Simulation summary

monoclinic C2H4N2Se2 in P2_1/c, #14 / HSE06+D3 / calculated electronic band gap 2.64 eV
Zn2PbSe4 in I-4, on the lattice of Zn2SnSe4 / DFT-PBEsol (remark: doubtful: the gap is so narrow that the bands may be crossed or inverted) / calculated direct gap Eg,dir 0.074 eV
PrMo2Si2C in P4/mmm, -2.25% biaxial strain in the (001) plane, other dimensions held / WC / electronic DOS in a window of about ±0.2 eV centered on the Fermi energy 0.519 states/eV per atom
MnPtRh2 in P4/mmm, at 2.5 GPa / LDA+SOC / calculated electronic band gap 0.00 eV